r2SCAN run on rhombohedral Th₅N₆H₂ (R-3m) finished: average volume per atom = 16 Å³ per atom
HSE06 with spin-orbit coupling run on Na2BaPb2TeSe3 (R3m) finished: Eg,dir − Eg (HSE06+SOC) = 0.04 eV, Eg(HSE06) − Eg(HSE06+SOC) = 0.48 eV
r2SCAN+rVV10 run on orthorhombic AgBi₂O₂(PO₄) (Pna2₁) finished: heat of formation = -1.6 eV per atom
r2SCAN run on monoclinic K₈Sc₉Zr₁₈O₁₈N₁₈ (Cm) finished: bulk modulus = 151 GPa
r2SCAN run on rhombohedral ZnBe₂N₂ (R-3m), neutral nitrogen monovacancy, N-rich finished: E_form = 2.2 eV
PET-MAD corrected by r2SCAN, by classical dynamics run on monoclinic CuScTi₂S₆ (Cm), element: Cu, temperature: 600, vacancies: 0 finished: log Dtr (or upper bound) for Cu in the ideal lattice at T = 600 K = -5.01 log₁₀ of cm²/s, log10 partial ionic conductivity of copper at 600 K with no defects introduced (DFT-corrected force-field MD, value or upper bound) = -0.65 S/cm, activation energy of copper self-diffusion in the defect-free crystal from molecular dynamics with a DFT-corrected interatomic potential = 0.18 eV
r2SCAN run on Ta4AlC3 (P63/mmc), (10-12) surface finished: work function = 3.8 eV
PBEsol run on orthorhombic Lu₆PtGe₂Si₈ (Pmm2), compare: mixture finished: PBEsol equilibrium volume = 18.20 Å³ per atom, PBEsol formation enthalpy ΔHf at 0 K = -0.754 eV per atom
r2SCAN, against HSE06's band edges run on rhombohedral Ba₃Y₄O₉ (R3), calcium at the yttrium position finished: depth of the donor charge transition level from the CBM = 4.38 eV, dopant acceptor ionization energy EA − EV = 0.80 eV, trap depth of the deepest defect level, relative to the nearest band edge = 0.80 eV
r2SCAN run on orthorhombic BaSrTiO₄ (P2₁2₁2₁), no spin finished: heat of formation = -3.3 eV per atom [measured: BaSrTiO4 (phase not stated): formation enthalpy -2276.1 kJ/mol, or -3.37 eV/atom]
r2SCAN+rVV10 run on BeAl2SiO6 (Pnma) finished: magnetization M = 0.0 Bohr magnetons per atom
r2SCAN+U run on (2-10) triclinic Ca₂Ti₅O₉ surface (P1), on: cation finished: ΔE_ads(CO) at a metal/metalloid cation site = -2.11 eV